A Ga vacancy defect neighboring the H interstitial (v_Ga–H_i) in monoclinic gallium(III) oxide (at the Ga site with 4 O neighbors (average distance 1.84 Å), spin moment 1 μB in the +1 charge state and 2 μB in the 0 charge state, with the +1 charge state in a metastable structure) was studied in DD-r2SCAN (remark: may be a broken-symmetry spin state; one charge is never the lowest (negative U); the spin is unsure; the host also self-traps holes; from an extrapolated curve; such barriers missed their lab check, and real ones can be far lower), where its classical capture barrier from the configuration-coordinate curves (hole capture at charge 0) equals 0.03 eV.
Ti incorporated on the Si sublattice neighboring the H interstitial (Ti_Si–H_i) in 4H-silicon carbide (k configuration on the Si sublattice, M(q = +1) = 0 μ_B, M(q = 0) = 1 μ_B) was studied in DD-r2SCAN (remark: one charge is never the lowest (negative U); one vibration describes it poorly; from an extrapolated curve; such barriers missed their lab check, and real ones can be far lower), where its classical capture barrier from the configuration-coordinate curves (electron capture at charge +1) equals 0.51 eV.
Within DD-r2SCAN, Os incorporated on the Sn sublattice (Os_Sn) in tetragonal rutile stannic oxide (net magnetization 2 μB (q = +2), 3 μB (q = +1), metastable geometry for q = +2) (remark: from an extrapolated curve; such barriers missed their lab check, and real ones can be far lower) is found to have a classical capture barrier from the configuration-coordinate curves (hole capture at charge +1) of 0.02 eV.
Within r²SCAN, Pt on Al's site in α-Al2O3 (R-3c) (net spin 1 μB at charge -2 and 0 μB at charge -3) (remark: one charge is never the lowest (negative U); such barriers missed their lab check, and real ones can be far lower) is found to have a classical capture barrier from the configuration-coordinate curves (electron capture at charge -2) of 0.02 eV, a Marcus capture barrier (electron capture at charge -2) of 0.02 eV and a Marcus capture barrier (hole capture at charge -3) of 2.17 eV.
A substitutional B dopant neighboring a Si interstitial (B_Si–Si_i) in diamond cubic silicon (No. 227) (net spin moment: 1 μB for charge 0, 0 μB for charge -1) was studied in DD-r2SCAN (remark: one charge is never the lowest (negative U); such barriers missed their lab check, and real ones can be far lower), where its classical capture barrier from the configuration-coordinate curves (electron capture at charge 0) equals 0.02 eV, its Marcus capture barrier (electron capture at charge 0) equals 0.01 eV and its Marcus capture barrier (hole capture at charge -1) equals 0.35 eV.
La on Zr's site in HfZrO4 (Pc) (net spin 1 μB at charge 0 and 0 μB at charge -1) was studied in HISS (remark: the same atoms are lower as another defect; such barriers missed their lab check, and real ones can be far lower), where its classical capture barrier from the configuration-coordinate curves (electron capture at charge 0) equals 1.48 eV and its Marcus capture barrier (electron capture at charge 0) equals 2.37 eV.
N on O's site next to interstitial H in alpha-quartz SiO2 (P3221) (net spin 1 μB at charge +1 and 0 μB at charge 0) was studied in HSE06 (remark: such barriers missed their lab check, and real ones can be far lower), where its classical capture barrier from the configuration-coordinate curves (hole capture at charge 0) equals 0.00 eV and its Marcus capture barrier (hole capture at charge 0) equals 0.00 eV.
Cr incorporated on the Al sublattice (Cr_Al) in wurtzite aluminum nitride (net spin moment: 1 μB for charge +2, 2 μB for charge +1) was studied in DD-r2SCAN (remark: such barriers missed their lab check, and real ones can be far lower), where its classical capture barrier from the configuration-coordinate curves (hole capture at charge +1) equals 0.06 eV and its Marcus capture barrier (hole capture at charge +1) equals 0.06 eV.
Within HSE06, Ni incorporated on the La sublattice (Ni_La) in hexagonal lanthana (net magnetization 2 μB (q = -1), 1 μB (q = -2), metastable geometry for q = -2) (remark: it has rearranged away from the named sites; one vibration describes it poorly; such barriers missed their lab check, and real ones can be far lower) is found to have a classical capture barrier from the configuration-coordinate curves (electron capture at charge -1) of 0.00 eV and a Marcus capture barrier (electron capture at charge -1) of 0.00 eV.
Within HISS, Si incorporated on the Ga sublattice neighboring a Ga vacancy defect (Si_Ga–v_Ga) in alpha-gallium(III) nitride (net spin moment: 1 μB for charge +1, 2 μB for charge 0) (remark: the spin is unsure; may be a broken-symmetry spin state; such barriers missed their lab check, and real ones can be far lower) is found to have a classical capture barrier from the configuration-coordinate curves (hole capture at charge 0) of 0.19 eV and a Marcus capture barrier (hole capture at charge 0) of 0.17 eV.
Within r²SCAN, Cd incorporated on the Zr sublattice (Cd_Zr) in m-zirconium dioxide (net spin moment: 0 μB for charge 0, 1 μB for charge -1) (remark: one charge is never the lowest (negative U); one vibration describes it poorly; from an extrapolated curve; such barriers missed their lab check, and real ones can be far lower) is found to have a classical capture barrier from the configuration-coordinate curves (electron capture at charge 0) of 0.01 eV and a Marcus capture barrier (electron capture at charge 0) of 0.00 eV.
Within DD-r2SCAN, Zn incorporated on the In sublattice neighboring an In vacancy defect (Zn_In–v_In) in bixbyite indium(III) oxide (In sites with 6 O ligands, mean bond length 2.18 Å, and 6 O ligands, mean bond length 2.19 Å, net spin moment 4 μB when the charge is +2 and 3 μB when it is +1) (remark: the same atoms are lower as another defect; the spin is unsure; the host also self-traps holes; such barriers missed their lab check, and real ones can be far lower) is found to have a classical capture barrier from the configuration-coordinate curves (hole capture at charge +1) of 0.00 eV and a Marcus capture barrier (hole capture at charge +1) of 0.00 eV.
Within HISS, Si incorporated on the Hf sublattice neighboring an O vacancy defect (Si_Hf–v_O) in monoclinic hafnia (No. 14) (at the O site with 3 Hf neighbors (average distance 2.08 Å), spin moment 0 μB in the +2 charge state and 1 μB in the +1 charge state) (remark: one charge is never the lowest (negative U); from an extrapolated curve; such barriers missed their lab check, and real ones can be far lower) is found to have a classical capture barrier from the configuration-coordinate curves (electron capture at charge +2) of 0.02 eV.
Within HSE06, Ag incorporated on the Zn sublattice neighboring a Zn vacancy defect (Ag_Zn–v_Zn) in wurtzite zinc(II) oxide (No. 186) (net spin moment: 1 μB for charge 0, 0 μB for charge -1) (remark: a lower electronic state was found; the carrier changes its orbital on the way; from an extrapolated curve; such barriers missed their lab check, and real ones can be far lower) is found to have a classical capture barrier from the configuration-coordinate curves (hole capture at charge -1) of 0.00 eV.
Hf incorporated on the Ga sublattice (Hf_Ga) in zinc-blende gallium(III) phosphide (No. 216) (net spin moment: 0 μB for charge +1, 1 μB for charge 0) was studied in HISS (remark: from an extrapolated curve; such barriers missed their lab check, and real ones can be far lower), where its classical capture barrier from the configuration-coordinate curves (electron capture at charge +1) equals 1.14 eV.
Within HISS, Co incorporated on the Ti sublattice (Co_Ti) in anatase titania (No. 141) (net spin moment: 2 μB for charge +1, 1 μB for charge 0) (remark: the same atoms are lower as another defect; a lower electronic state was found; from an extrapolated curve; such barriers missed their lab check, and real ones can be far lower) is found to have a classical capture barrier from the configuration-coordinate curves (electron capture at charge +1) of 0.58 eV.
Si incorporated on the Y sublattice (Si_Y) in cubic yttria (at the Y site with 6 O neighbors (average distance 2.28 Å), spin moment 1 μB in the 0 charge state and 0 μB in the -1 charge state, with the 0 charge state in a metastable structure) was studied in r²SCAN (remark: it has rearranged away from the named sites; one charge is never the lowest (negative U); the host also self-traps holes; from an extrapolated curve; such barriers missed their lab check, and real ones can be far lower), where its classical capture barrier from the configuration-coordinate curves (hole capture at charge -1) equals 0.62 eV.
Sb incorporated on the Hf sublattice (Sb_Hf) in hafnon (hafnium orthosilicate) (net spin moment: 1 μB for charge -4, 0 μB for charge -5) was studied in DD-r2SCAN (remark: one charge is never the lowest (negative U); it has rearranged away from the named sites; an unsure charge correction; such barriers missed their lab check, and real ones can be far lower), where its classical capture barrier from the configuration-coordinate curves (electron capture at charge -4) equals 0.00 eV and its Marcus capture barrier (electron capture at charge -4) equals 0.00 eV.
Within r²SCAN, Nb incorporated on the In sublattice (Nb_In) in zinc-blende indium(III) phosphide (net spin moment: 1 μB for charge +1, 2 μB for charge 0) (remark: such barriers missed their lab check, and real ones can be far lower) is found to have a classical capture barrier from the configuration-coordinate curves (electron capture at charge +1) of 0.42 eV, a Marcus capture barrier (electron capture at charge +1) of 0.41 eV and a Marcus capture barrier (hole capture at charge 0) of 0.23 eV.
Within HISS, Mg incorporated on the Ge sublattice (Mg_Ge) in α-quartz germania (No. 152) (net magnetization 0 μB (q = 0), 1 μB (q = -1), metastable geometry for q = 0) (remark: it has rearranged away from the named sites; a lower electronic state was found; one vibration describes it poorly; from an extrapolated curve; such barriers missed their lab check, and real ones can be far lower) is found to have a classical capture barrier from the configuration-coordinate curves (electron capture at charge 0) of 0.07 eV, a Marcus capture barrier (electron capture at charge 0) of 0.00 eV and a Marcus capture barrier (hole capture at charge -1) of 0.15 eV.
Within HSE06, a substitutional W dopant (W_C) in diamond (carbon) (net spin moment: 0 μB for charge +2, 1 μB for charge +1) (remark: such barriers missed their lab check, and real ones can be far lower) is found to have a classical capture barrier from the configuration-coordinate curves (hole capture at charge +1) of 0.35 eV and a Marcus capture barrier (hole capture at charge +1) of 0.06 eV.